First-principles data

With r²SCAN, we obtain for TiAl in P4/mmm (L10 structure, in compression along [001], other stresses relaxed) (remark: not checked against measurements; approximate; only a few wavevectors were tested) a Cauchy stress at the first lattice instability (soft-phonon type) of 9.24 GPa and a compressive ε_eng at instability onset of 10.8 %.